Calculations on Y2AgAu3Al4 in P-4m2 with r²SCAN yield a C_abs/V of a small sphere in water (400–700 nm) of 24 μm²/μm³ and a C_abs/V of a small sphere in water (700–1350 nm) of 5.9 μm²/μm³.
Calculations on ScNiIrZn intermetallic in Pmmm, no. 47 with r²SCAN yield a C_abs/V of a small sphere in water (400–700 nm) of 15 μm²/μm³ and a C_abs/V of a small sphere in water (700–1350 nm) of 2.7 μm²/μm³.
Calculations on Ir2ZrGa intermetallic in I4/mmm, no. 139 with r²SCAN yield a C_abs/V of a small sphere in water (400–700 nm) of 10 μm²/μm³ and a C_abs/V of a small sphere in water (700–1350 nm) of 2.5 μm²/μm³.
Calculations on Nb3Rh2Ir3 intermetallic in Pmmm, no. 47 with r²SCAN yield a C_abs/V of a small sphere in water (400–700 nm) of 7.8 μm²/μm³ and a C_abs/V of a small sphere in water (700–1350 nm) of 3.5 μm²/μm³.